{"formula": "ZnCa3O4", "sg": "P4/mmm", "case": "on the lattice of Ca3CdO4", "xc": "DFT (PBEsol)", "minimum optical phonon frequency ω_min at the Γ point (imaginary modes negative) [cm⁻¹]": -177.1}
{"formula": "ordered Zr0.5Hf0.5O2", "sg": "P4/mmm", "case": "at 5 GPa", "xc": "DFT (PBEsol)", "minimum optical phonon frequency ω_min at the Γ point (imaginary modes negative) [cm⁻¹]": -199.8}
{"formula": "ordered In0.5Ga0.5P0.5Sb0.5", "sg": "P3m1", "case": "on the lattice of InGaAsSb", "xc": "DFT (LDA)", "minimum optical phonon frequency ω_min at the Γ point (imaginary modes negative) [cm⁻¹]": 43.50}
{"formula": "WN", "sg": "P6_3/mmc", "xc": "PET-OMat-S (machine-learned potential)", "minimum optical phonon frequency ω_min at the Γ point (imaginary modes negative) [cm⁻¹]": 105.7}
{"formula": "NaSn2", "sg": "I4/mmm", "case": "on the lattice of NaIn2", "xc": "DFT (PBEsol)", "minimum optical phonon frequency ω_min at the Γ point (imaginary modes negative) [cm⁻¹]": 42.69}
{"formula": "Sr2NCl", "sg": "R-3m", "case": "+1% biaxial strain in the (0001) plane", "xc": "DFT (PBEsol)", "minimum optical phonon frequency ω_min at the Γ point (imaginary modes negative) [cm⁻¹]": 106.7, "average high-frequency dielectric constant": 4.823, "orientationally averaged refractive index in the long-wavelength limit": 2.196}
{"formula": "MgPbSSe", "sg": "Pmm2", "xc": "DFT (PBE)", "minimum optical phonon frequency ω_min at the Γ point (imaginary modes negative) [cm⁻¹]": 67.41}
{"formula": "AsSbSeTe2", "case": "freestanding sheet, +3% biaxial strain in its plane", "xc": "MACE-MPA-0 (machine-learned potential)", "minimum optical phonon frequency ω_min at the Γ point (imaginary modes negative) [cm⁻¹]": 41.72}